First-principles data

r²SCAN+rVV10 gives the reaction SiH2(g) + H* → SiH3* (insertion in a surface bond) at a surface Ga atom on GaN (0001) face covered with adsorbed hydrogen (three-quarters of the surface atoms H-terminated, A = 1.05 nm² per cell) a transition-state interatomic distance of the Si–Ga bond made in the reaction of 2.67 Å, a transition-state interatomic distance of the Si–H bond made in the reaction of 1.57 Å, a transition-state interatomic distance of the Ga–H bond broken in the reaction of 1.91 Å and a lower bound on ν‡ (imaginary mode, absolute value) of 290 cm⁻¹.